A V atom (in C6H13O3V; bonded to 3 O, and to 2 O of the surface) of the adsorbed product of the step O-VO(OiPr)2* + H → O-VO(OiPr)(OCMe2)* + H2 (earlier: VO(OiPr)3 binds at O-H and loses OiPr as iPrOH) on α-cristobalite SiO2(101) with 4.9 single silanols per nm² (coverage 0.61 per nm²) was studied in HSE06 ΔSCF on r2SCAN+rVV10 geometries (remark: its lab check passed, but had no case like this; its calibration, in a metal, may not carry over; the product may have lower forms; about the mean of a spin-split line; less sure for a transition metal in a compound), where its V 2p3/2 core-level binding energy (CLBE, from the surface's pre-adsorption vacuum level, aligned to one measured peak) equals 521.22 eV.